{"compound": "CaIn3Bi4", "space_group": "C2/m", "method": "r2SCAN+rVV10", "reflectivity (450 nm) [%]": 73, "reflectivity (550 nm) [%]": 72, "reflectivity (633 nm) [%]": 71, "reflectivity (650 nm) [%]": 72}